Computed values

According to r2SCAN, Cd3TeSe2 (C2) (remark: doubtful: it includes the strain energy of another functional's geometry) has an energy of mixing from CdTe and CdSe in the P3121 structure of 12.50 meV/atom.